rhombohedral LiSbTe<sub>2</sub> (space group R-3m, rhombohedral) by DFT (PBEsol) (remark: doubtful) → low-frequency dielectric constant 98.1
tetragonal Be<sub>2</sub>CuAlTe<sub>4</sub> (space group I-42m, tetragonal) by DFT (PBEsol) → low-frequency dielectric constant 10.1
monoclinic Nb<sub>2</sub>O<sub>5</sub> (space group C2/m, monoclinic), +0.8% uniaxial strain parallel to [100] by DFT (PBEsol) → low-frequency dielectric constant 30.3; vs measured: unstrained Nb2O5 (amorphous): static permittivity 40
Tl3VSe4 (space group I-43m) by DFT (PBEsol) → low-frequency dielectric constant 23.7
cubic NaLaOsH<sub>6</sub> (space group F-43m, cubic) by PBEsol+D3(BJ) → low-frequency dielectric constant 11.6
monoclinic MgSnF<sub>6</sub> (space group C2/m, monoclinic) by DFT (PBEsol) → low-frequency dielectric constant 4.9
monoclinic LuYTa<sub>2</sub>O<sub>8</sub> (space group P2, monoclinic) by DFT (r2SCAN) → low-frequency dielectric constant 16.8
orthorhombic ordered HfSn<sub>0.5</sub>Ge<sub>0.5</sub>O<sub>4</sub> (space group C222, orthorhombic) by DFT (r2SCAN) → low-frequency dielectric constant 10.6